Computed values

Ta6NiRh (space group Pm-3)
functional: r2SCAN meta-GGA
plasma frequency: 2.78 eV
root-mean-square Fermi velocity: 2.71 ×10⁵ m/s
product of resistivity and mean free path: 20.3 ×10⁻¹⁶ Ω m²

Pt₂BaSb₂ (space group #12)
functional: r2SCAN+rVV10
plasma frequency: 3.78 eV
root-mean-square Fermi velocity: 5.27 ×10⁵ m/s
product of resistivity and mean free path: 19.4 ×10⁻¹⁶ Ω m²
ħω_p,min: 3.05 eV
largest intraband plasma frequency: 4.32 eV
best-axis ρλ: 16.6 ×10⁻¹⁶ Ω m²

La8Sn2Ge (space group C2/m)
functional: r2SCAN meta-GGA
plasma frequency: 2.00 eV
root-mean-square Fermi velocity: 2.21 ×10⁵ m/s
product of resistivity and mean free path: 29.6 ×10⁻¹⁶ Ω m²
ħω_p,min: 1.84 eV
largest intraband plasma frequency: 2.25 eV
best-axis ρλ: 24.0 ×10⁻¹⁶ Ω m²

Y₃BSe₂ (space group #70)
functional: r2SCAN meta-GGA
plasma frequency: 0.93 eV
root-mean-square Fermi velocity: 2.26 ×10⁵ m/s
product of resistivity and mean free path: 178 ×10⁻¹⁶ Ω m²
ħω_p,min: 0.87 eV
largest intraband plasma frequency: 0.99 eV
best-axis ρλ: 170 ×10⁻¹⁶ Ω m²